First-principles data

Crystal, Case, Method, Remark, Result
O segregated to the coincidence interface between Cu(001) and TiN(001), "most compressed Cu site, solute density 1/0.83 nm⁻², coincidence cell 13:9, twist 33.7°, ε(TiN) = 1.5%, 1.5%", r²SCAN, "not checked against measurements; an idealized interface, with no sites tried inside the TiN", "solute trapping energy relative to an interstitial site in bulk Cu, negative if trapped -0.54 eV"
oxygen at the coincidence-lattice interface of copper (111) with the tantalum-terminated (0001) face of WC-type TaN, "one solute per 0.66 nm² of interface, lattice-matched at 4:3 surface cells with a 30° twist, mismatch strain of -0.6% and -0.6% taken up by TaN", r²SCAN, "not checked against measurements; an idealized interface, with no sites tried inside the TaN", energy change on moving the solute from an interstitial site in bulk Cu to the most stable segregation site -2.80 eV